DFT results

compound  symmetry  system  functional  remark  isotropic part of the ²⁹Si hyperfine tensor [MHz]  axial component b of the ²⁹Si hyperfine tensor (A∥ = a + 2b) [MHz]
diamond cubic Si  Fd-3m  S on Si's site, charge +1, spin 1/2, about Td symmetry, nucleus: Si with 4 Si at 2.35 to 2.36 Å, 4.5 Å from the atom with the most spin, mean of 6 alike  DFT-HSE06  the isotropic part lacks core polarization  -3.19  0.08
4H-SiC  -  magnesium replacing silicon adjacent to boron replacing silicon (Mg_Si–B_Si), 4H polytype, charge +1, spin 1, on the quasi-cubic site of Si and the quasi-cubic site of Si, about C1 symmetry, nucleus: Si with 4 C at 1.85 to 1.88 Å, 1.85 Å from the atom with the most spin  r2SCAN on HSE06 geometries  the isotropic part lacks core polarization  13.3  0.34